crystal; case; theory; remark; result
2×1-reconstructed Si(100) slab with both atoms of every dimer singly Cl-terminated; "Si atom (in H2ISi; bonded to 2 H and I, and to Cl of the surface) of reacted SiH2I2 (split into ClH2ISi (with Cl from the slab, with no bond to the surface) and I (on Si)), adsorbed at a surface density of 0.85 × 10¹⁴ per cm²"; PBEsol ΔSCF on r²SCAN+rVV10 geometries; "not checked against measurements; other products may be lower"; core-level Si 2p3/2 binding-energy shift (relative to Si bonded to 2 H and 2 I in gaseous SiH2I2) -0.51 eV
hydroxylated monoclinic ZrO2(-111), with 4.5 bridging OH per nm²; Si atom (bonded to 2 N and 2 C) of intact adsorbed SiMe2(NMe2)2, coverage 0.75 per nm²; r²SCAN ΔSCF on r²SCAN+rVV10 geometries; "not checked against measurements; a bond of the surface opens"; "core-level Si 2p3/2 binding-energy shift (relative to Si bonded to 2 N and 2 C in gaseous SiMe2(NMe2)2) 0.32 eV; initial-state part of the Si 2p3/2 shift (relative to Si bonded to 2 N and 2 C in gaseous SiMe2(NMe2)2) 1.44 eV; final-state (screening) part of the Si 2p3/2 shift (relative to Si bonded to 2 N and 2 C in gaseous SiMe2(NMe2)2) -1.12 eV"
amorphous Al2O3 surface at a coverage of 7.2 OH per nm²; Si atom (bonded to 4 Cl, and to O of the surface) of intact adsorbed SiCl4, adsorbed at a surface density of 0.90 × 10¹⁴ per cm²; HSE06 ΔSCF on r²SCAN+rVV10 geometries; "not checked against measurements; one small patch, and a learned potential made the glass; the surface is metastable, as it has a lower form; a bond of the surface opens"; core-level Si 2p3/2 binding-energy shift (relative to Si bonded to 4 Cl in gaseous SiCl4) -1.52 eV
pristine surface of amorphous InGaZnO4; "Si atom (in H8NSi3; bonded to 3 H and N; Si-N 1.80 Å) of reacted trisilylamine (split into H8NSi3 (on O and Zn) and H (on Ga)), adsorbed at a surface density of 0.86 × 10¹⁴ per cm²"; HSE06 ΔSCF on r²SCAN+rVV10 geometries; "not checked against measurements; one small patch, and a learned potential made the glass; other products may be lower"; core-level Si 2p3/2 binding-energy shift (relative to Si bonded to 3 H and N in gaseous SiH3(NSi2H6)) 0.30 eV
clean Ir(111); "Si atom (in C3H9Si; bonded to 3 C, and to Ir of the surface) of reacted SiMe3Cl (split into C3H9Si (on Ir) and Cl (on Ir)), adsorbed at a surface density of 0.98 × 10¹⁴ per cm²"; RPBE ΔSCF on r²SCAN+rVV10 geometries; "not checked against measurements; other products may be lower"; core-level Si 2p3/2 binding-energy shift (relative to Si bonded to 3 C and Cl in gaseous SiMe3Cl, after adding the adsorbate-free surface's work function) -2.54 eV
pristine (-111) facet of m-HfO2; Si atom (bonded to 4 Cl, and to O of the surface) of intact adsorbed SiCl4, adsorbed at a surface density of 0.76 × 10¹⁴ per cm²; r²SCAN ΔSCF on r²SCAN+rVV10 geometries; "not checked against measurements; at best metastable, as a reacted form is lower"; "core-level Si 2p3/2 binding-energy shift (relative to Si bonded to 4 Cl in gaseous SiCl4) -1.85 eV; initial-state part of the Si 2p3/2 shift (relative to Si bonded to 4 Cl in gaseous SiCl4) -0.51 eV; final-state (screening) part of the Si 2p3/2 shift (relative to Si bonded to 4 Cl in gaseous SiCl4) -1.34 eV"
α-cristobalite SiO2 (101) with silanol number α_OH = 4.9 nm⁻² (single silanols); "Si atom (in C4H11NSi; bonded to N and 2 C, and to O of the surface) of the adsorbed product of the step O-SiMe2(NMe2)* + H → O-SiMe(NMe2)(CH2)* + H2 (earlier: SiMe2(NMe2)2 binds at O-H and loses NMe2 as HNMe2), adsorbed at a surface density of 0.61 × 10¹⁴ per cm²"; HSE06 ΔSCF on r²SCAN+rVV10 geometries; "not checked against measurements; the product may have lower forms"; core-level Si 2p3/2 binding-energy shift (relative to Si bonded to 2 N and 2 C in gaseous SiMe2(NMe2)2) 1.21 eV
NH2/NH-terminated β-Si3N4(0001) with 6.0 NH2 nm⁻² and 6.0 NH nm⁻²; "Si atom (in C4H12NSi; bonded to 2 H and N, and to N of the surface) of the adsorbed product of the step N-H* + SiH2(NEt2)2 → N-SiH2(NEt2)* + HNEt2, adsorbed at a surface density of 0.67 × 10¹⁴ per cm²"; r²SCAN ΔSCF on r²SCAN+rVV10 geometries; "not checked against measurements; the product may have lower forms"; "core-level Si 2p3/2 binding-energy shift (relative to Si bonded to 2 H and 2 N in gaseous SiH2(NEt2)2) -1.10 eV; initial-state part of the Si 2p3/2 shift (relative to Si bonded to 2 H and 2 N in gaseous SiH2(NEt2)2) -0.19 eV; final-state (screening) part of the Si 2p3/2 shift (relative to Si bonded to 2 H and 2 N in gaseous SiH2(NEt2)2) -0.91 eV"
bare CoSi2(111), ending in a Si-Co-Si trilayer; "Si atom (in SiH2; bonded to 2 H, and to Co and 2 Si of the surface) of reacted SiH2I2 (split into SiH2 (on Co and Si) and 2 × I (on Co and Si)), coverage 0.91 per nm²"; PBEsol ΔSCF on r²SCAN+rVV10 geometries; "not checked against measurements; other products may be lower"; core-level Si 2p3/2 binding-energy shift (relative to Si bonded to 2 H and 2 I in gaseous SiH2I2, after adding the adsorbate-free surface's work function) -3.22 eV
pristine TiN(100); "Si atom (in H9NSi3; bonded to 4 H and N, and to N of the surface) of reacted trisilylamine (rearranged), adsorbed at a surface density of 0.86 × 10¹⁴ per cm²"; r²SCAN ΔSCF on r²SCAN+rVV10 geometries; "not checked against measurements; other products may be lower"; "core-level Si 2p3/2 binding-energy shift (relative to Si bonded to 3 H and N in gaseous SiH3(NSi2H6), after adding the adsorbate-free surface's work function) -2.95 eV; initial-state part of the Si 2p3/2 shift (relative to Si bonded to 3 H and N in gaseous SiH3(NSi2H6), after adding the adsorbate-free surface's work function) -0.27 eV; final-state (screening) part of the Si 2p3/2 shift (relative to Si bonded to 3 H and N in gaseous SiH3(NSi2H6), after adding the adsorbate-free surface's work function) -2.68 eV"
p(2×2) asymmetric-dimer phase of clean Si0.5Ge0.5(100); "Si atom (in H2ISi; bonded to 2 H and I, and to Ge of the surface) of reacted SiH2I2 (split into H2ISi (on Ge and Si) and I (on Si)), adsorbed at a surface density of 0.82 × 10¹⁴ per cm²"; PBEsol ΔSCF on r²SCAN+rVV10 geometries; "not checked against measurements; one random arrangement of the alloy; other products may be lower; less sure, as electrons probably drifted into a level that the hole pulls down"; core-level Si 2p3/2 binding-energy shift (relative to Si bonded to 2 H and 2 I in gaseous SiH2I2) -2.22 eV
bare C54-TiSi2(001); Si atom (bonded to 2 H and 2 N, and to Si of the surface) of intact adsorbed SiH2(NEt2)2, coverage 0.64 per nm²; RPBE ΔSCF on r²SCAN+rVV10 geometries; "not checked against measurements; the thin slab distorts; the surface is metastable, as it has a lower form; partly dissociated, with a bond stretched by over 18%"; core-level Si 2p3/2 binding-energy shift (relative to Si bonded to 2 H and 2 N in gaseous SiH2(NEt2)2, after adding the adsorbate-free surface's work function) -2.27 eV
clean Cu(111); "Si atom (in ISi; bonded to I, and to 3 Cu of the surface) of reacted SiI4 (split into ISi (on Cu) and 3 × I (on Cu)), adsorbed at a surface density of 1.14 × 10¹⁴ per cm²"; PBEsol ΔSCF on r²SCAN+rVV10 geometries; "not checked against measurements; other products may be lower"; core-level Si 2p3/2 binding-energy shift (relative to Si bonded to 4 I in gaseous SiI4, after adding the adsorbate-free surface's work function) -4.18 eV
Ru(0001)-(2×2) with 0.25 ML of O in hcp sites; Si atom (bonded to 3 C and Cl) of intact adsorbed SiMe3Cl, adsorbed at a surface density of 0.99 × 10¹⁴ per cm²; RPBE ΔSCF on r²SCAN+rVV10 geometries; "not checked against measurements; at best metastable, as a reacted form is lower"; core-level Si 2p3/2 binding-energy shift (relative to Si bonded to 3 C and Cl in gaseous SiMe3Cl, after adding the adsorbate-free surface's work function) -0.62 eV
pristine RuAl(110); "Si atom (in C6H15O3Si; bonded to 3 O, and to Ru of the surface) of reacted Si(OEt)4 (split into C6H15O3Si (on Al and Ru) and C2H5O (on Al and Ru)), adsorbed at a surface density of 1.00 × 10¹⁴ per cm²"; r²SCAN ΔSCF on r²SCAN+rVV10 geometries; "not checked against measurements; other products may be lower"; "core-level Si 2p3/2 binding-energy shift (relative to Si bonded to 4 O in gaseous Si(OEt)4, after adding the adsorbate-free surface's work function) -1.42 eV; initial-state part of the Si 2p3/2 shift (relative to Si bonded to 4 O in gaseous Si(OEt)4, after adding the adsorbate-free surface's work function) 1.41 eV; final-state (screening) part of the Si 2p3/2 shift (relative to Si bonded to 4 O in gaseous Si(OEt)4, after adding the adsorbate-free surface's work function) -2.83 eV"
Ge(100)-(2×1) slab with one OH at the same end of every dimer in a row and one H at the opposite end; "Si atom (in SiH3; bonded to 3 H, and to O of the surface) of the adsorbed product of the step O-H* + SiH3(NiPr2) → O-SiH3* + HNiPr2, adsorbed at a surface density of 0.78 × 10¹⁴ per cm²"; PBEsol ΔSCF on r²SCAN+rVV10 geometries; "not checked against measurements; the product may have lower forms"; core-level Si 2p3/2 binding-energy shift (relative to Si bonded to 3 H and N in gaseous SiH3(NiPr2)) -0.84 eV
pristine NiAl(110); "Si atom (in C2H6ClSi; bonded to 2 C and Cl, and to Ni of the surface) of reacted SiMe2Cl2 (split into C2H6ClSi (on Al and Ni) and Cl (on Al and Ni)), adsorbed at a surface density of 1.08 × 10¹⁴ per cm²"; PBEsol ΔSCF on r²SCAN+rVV10 geometries; "not checked against measurements; other products may be lower"; core-level Si 2p3/2 binding-energy shift (relative to Si bonded to 2 C and 2 Cl in gaseous SiMe2Cl2, after adding the adsorbate-free surface's work function) -2.82 eV
clean, distorted cubic TaN(100) surface; "Si atom (in C3H9Si; bonded to 3 C, and to N of the surface) of reacted SiHMe3 (split into C3H9Si (on N) and H (on Ta)), adsorbed at a surface density of 0.65 × 10¹⁴ per cm²"; r²SCAN ΔSCF on r²SCAN+rVV10 geometries; "not checked against measurements; the thin slab distorts; the surface is metastable, as it has a lower form; the slab is probably too thin, so it may be 0.4 eV off; other products may be lower"; "core-level Si 2p3/2 binding-energy shift (relative to Si bonded to H and 3 C in gaseous SiHMe3, after adding the adsorbate-free surface's work function) -1.31 eV; initial-state part of the Si 2p3/2 shift (relative to Si bonded to H and 3 C in gaseous SiHMe3, after adding the adsorbate-free surface's work function) 0.84 eV; final-state (screening) part of the Si 2p3/2 shift (relative to Si bonded to H and 3 C in gaseous SiHMe3, after adding the adsorbate-free surface's work function) -2.15 eV"
clean W(110); "Si atom (in H7NSi3; bonded to 3 H and N, and to 2 W of the surface) of reacted trisilylamine (split into H8NSi3 (on W) and H (on W)), adsorbed at a surface density of 0.88 × 10¹⁴ per cm²"; r²SCAN ΔSCF on r²SCAN+rVV10 geometries; "not checked against measurements; other products may be lower"; "core-level Si 2p3/2 binding-energy shift (relative to Si bonded to 3 H and N in gaseous SiH3(NSi2H6), after adding the adsorbate-free surface's work function) -1.74 eV; initial-state part of the Si 2p3/2 shift (relative to Si bonded to 3 H and N in gaseous SiH3(NSi2H6), after adding the adsorbate-free surface's work function) 1.28 eV; final-state (screening) part of the Si 2p3/2 shift (relative to Si bonded to 3 H and N in gaseous SiH3(NSi2H6), after adding the adsorbate-free surface's work function) -3.02 eV"
NH2/NH3-terminated AlN(0001) (3:1, one adsorbate on each top Al atom); "Si atom (in Cl3Si; bonded to 3 Cl, and to N of the surface) of reacted SiCl4 (split into Cl3H2NSi (with NH2 from the slab, with no bond to the surface) and Cl (on Al)), adsorbed at a surface density of 1.00 × 10¹⁴ per cm²"; r²SCAN ΔSCF on r²SCAN+rVV10 geometries; "not checked against measurements; the slab has an unscreened polarization field; other products may be lower"; "core-level Si 2p3/2 binding-energy shift (relative to Si bonded to 4 Cl in gaseous SiCl4) -2.52 eV; initial-state part of the Si 2p3/2 shift (relative to Si bonded to 4 Cl in gaseous SiCl4) -1.75 eV; final-state (screening) part of the Si 2p3/2 shift (relative to Si bonded to 4 Cl in gaseous SiCl4) -0.77 eV"
bare Mo(110); "Si atom (in SiH; bonded to H, and to 3 Mo of the surface; one of 2 alike) of the adsorbed product of the step Si2H6 → SiH3* + SiH3*, coverage 0.89 per nm²"; PBEsol ΔSCF on r²SCAN+rVV10 geometries; "not checked against measurements; the product may have lower forms"; core-level Si 2p3/2 binding-energy shift (relative to Si bonded to 3 H and Si in gaseous Si2H6, after adding the adsorbate-free surface's work function) -2.03 eV